## hydroxylated α-Al2O3(0001), with 15.3 bridging OH per nm², surface O atom (bonded to 2 Al, and to Cu of the adsorbate; accepting an H bond from O; 0.1 Å below the adsorbate-free surface's top heavy atom) beside the adsorbed product of the step O-H* + [Cu(iPr-amd)]2 → O-Cu2(iPr-amd)* + HiPr-amd (iPr-amd = N,N'-diisopropylacetamidinato), coverage 0.73 per nm²
r2SCAN+rVV10 results
remark: the product may have lower forms
d_min(O–Al): 1.78 Å
longest O–Al bond: 1.85 Å
bond length between surface O and adsorbate Cu: 1.80 Å
H-to-acceptor distance in the hydrogen bond received from oxygen: 2.08 Å